DFT results

InGaZnO4 (amorphous, low density, 4.75 g/cm³), Zn atom (neighbours O at 1.82, 2.00, 2.02 and 2.04 Å; nearest metal In at 2.77 Å), quenched structure 5, no defects; HSE06 ΔSCF on r2SCAN geometries (remark: not checked against measurements; a learned potential made the glass); core-level Zn 2p binding-energy shift (relative to its element's mean in the defect-free film): 0.07 eV
the gas-phase dissociation SbF → Sb + F; ωB97M-V//ωB97X-D3(BJ) (remark: not checked against measurements); bond dissociation energy at 0 K: 4.17 eV